{"compound": "Si(111), with one H on each top Si atom, after adsorbing 10.4 H per nm²", "system": "removal of one surface atom as SiH4(g), 1.15 nm² cell", "method": "RPBE//r2SCAN+rVV10", "remark": "not checked against measurements; a rebuilt layer, which a real surface needn't reach; an upper bound", "removal energy (at the easiest site found, with any ligands taken from the surface) [eV]": 3.23}